- hexagonal La2O3(0001) surface with a hydroxyl density of 10.0 OH/nm², reaction O-H* + Hf(NMe2)4 → O-Hf(NMe2)3* + HNMe2 (Hf(NMe2)4 = tetrakis(dimethylamido)hafnium), supercell area of 1.20 nm²: ωB97M-V//r2SCAN+rVV10 (remark: r2SCAN+rVV10 missed its lab check on barriers; a lower path may exist; includes a rearrangement of the surface; other bonds change too; the slab has a lower form; the surface has many forms, and lower ones may exist) energy barrier with respect to the adsorbed state 0.50 eV
- bare Cu(100) slab, reaction Ru(tmm)(CO)3 → C7H5O3Ru* + H* (by C-H scission; Ru(tmm)(CO)3 = tricarbonyl(trimethylenemethane)ruthenium), supercell area of 1.01 nm²: rev-vdW-DF2//r2SCAN+rVV10 (remark: r2SCAN+rVV10 missed its lab check on barriers; the adsorbed molecule has a nearly broken bond) energy barrier with respect to the adsorbed state 1.65 eV
- chlorine-passivated Si0.5Ge0.5(100)-(2×1) surface with a single Cl on every dimer atom, reaction Cl* + PH2(tBu) → PH(tBu)* + HCl (PH2(tBu) = (tert-butyl)phosphine), supercell area of 1.22 nm²: ωB97M-V//r2SCAN+rVV10 (remark: r2SCAN+rVV10 missed its lab check on barriers; a lower, reacted state exists; one random arrangement of the alloy) energy barrier with respect to the adsorbed state 0.62 eV
- hydroxylated monoclinic ZrO2(-111), with 4.5 bridging OH per nm², carrying the product of Ru(chd)(CO)3 → Ru(chd)(CO)2* + CO, reaction Ru(chd)(CO)2* + H2 → RuH(CO)2(chd·H)*, supercell area of 1.33 nm²: r2SCAN+rVV10 (remark: not checked against measurements; other bonds change too; the adsorbed and transition states count from slightly different forms of the surface; the reference surface relaxed to a lower form; the saddle may be that of another motion) energy barrier with respect to the adsorbed state 0.86 eV